DFT results

* bond scission of adsorbed BH₂Cl that gives BH₂* and Cl* on cobalt (0001): r²SCAN+rVV10//rev-vdW-DF2 (remark: not checked against measurements) energy change of the surface reaction, each species adsorbed on its own -0.27 eV
* a-Si₃N₄ with an areal density of 4.3 per nm² for NH₂ and 4.3 per nm² for NH, reaction C2H2N3* + H* → triazole at a full inhibitor layer of 1,2,4-triazole (bound by triazole + NH2* → C2H2N3* + NH3; 3.4 per nm²), 1.16 nm² supercell: transition-state theory on HSE06-D3(BJ)//r²SCAN+rVV10 (remark: r2SCAN+rVV10 missed its lab check on layers' densities and losses; a higher saddle may lie on the way; its edge-sharing tetrahedra may be unusually reactive; one patch of a glass that a learned potential made; the slab has a lower form) forward Arrhenius activation energy at 250 °C 1.71 eV, log10 of the forward rate constant in s⁻¹ at 250 °C -3.9
* gas-phase dissociative electron attachment e⁻ + SiCpF2 → SiCpF⁻ (rearranged) + F: PBE0-D3(BJ)//ωB97X-D3(BJ) (remark: not checked against measurements) E_th (thermochemical, 0 K) 4.08 eV
* La-doped tetragonal (P42/nmc) ZrO₂ with La on 6.25% of cation sites and compensating vacancies on 1.56% of O sites, epitaxially strained to the (001) plane of the polar phase at -2% biaxial strain, in its own lowest-energy orientation, single Zr₃₀La₂O₆₃ SQS: PBEsol (remark: not checked against measurements; the tetragonal cell is distorted, and is tetragonal only on average) shortest pseudocubic lattice parameter 4.975 Å, pseudocubic lattice parameter b_pc, with a_pc ≤ b_pc ≤ c_pc 5.179 Å, longest pseudocubic lattice constant 5.233 Å
* zinc(II) oxide, zinc-site platinum (Pt_Zn), charge +1, spin 1/2, about Cs symmetry, nucleus: O with 3 Zn at 1.93 to 2.03 Å and 1 Pt at 2.03 Å, 2.03 Å from the atom with the most spin, mean of 2 alike: HSE06 p-orbital spin population in the atom's PAW sphere 0.033 electrons
* pre-reactive complex for the protonolysis reaction TaCl₅ + CH₃OH → Ta(CH₃O)Cl₄ + HCl in the gas phase, 2S+1 = 1: ωB97M-V//ωB97X-D3(BJ) (remark: not checked against measurements) 298 K enthalpy referenced to the isolated reactants -90.0 kJ mol⁻¹
* Ru(0001) slab with an ordered (2×2) overlayer of O adatoms in threefold hcp positions (¼ monolayer), C atom (in C9H15Pt; bonded to 3 H and Pt; one of 3 alike) of the adsorbed product of the step Pt(MeCp)Me3 → C9H15Pt* + H* (Pt(MeCp)Me3 dissociates at a C-H bond of the ring's methyl), surface concentration Γ = 0.99 nm⁻²: r²SCAN on r²SCAN+rVV10 geometries (remark: the product may have lower forms; a charge-transfer final state, so the main line may lie higher) Bader atomic charge q(C) in the core-hole final state, hole charge counted -1.04 e, core-hole-induced increase in the adsorbate's Bader electron count (overestimates CT) 0.65
* the gas-phase dissociative ionization e⁻ + InCl2(NH2) → InCl(NH2) + Cl⁺ + 2 e⁻: ωB97M-V//ωB97X-D3(BJ) (remark: not checked against measurements) E_th (thermochemical, 0 K) 16.87 eV
* monoclinic hafnia (P2₁/c), hafnium-site copper (Cu_Hf), overall spin moment 2 μB when the defect charge is +1, 1 μB when it is 0: DD-r²SCAN (remark: the same atoms are lower as another defect; the spin is unsure; the host itself traps this carrier about as well) (0/+) donor level above the valence band 0.84 eV, (0/+) donor level below the conduction band 5.74 eV
* gaseous GaCl2(NMe2)⁻, doublet, anion of: dichloro(dimethylamido)gallium: ωB97X-D3(BJ) E_ZPE 2.271 eV
* gas-phase ion-pair formation e⁻ + InMe(CF3) → In(CF3)⁺ + CH3⁻ + e⁻: CCSD(T)//ωB97X-D3(BJ) (remark: not checked against measurements) E_th (thermochemical, 0 K) 8.95 eV
* lead-doped ZrO₂ in the polar Pca2_1 phase, Pb on 6.25% of cation sites with compensating V_O on 3.12% of O sites, 0 GPa, Zr₃₀Pb₂O₆₂ quasirandom supercell, single configuration: r²SCAN (remark: not checked against measurements) a-axis lattice constant 5.319 Å, lattice parameter b 5.065 Å, unit-cell dimension along the c axis 5.135 Å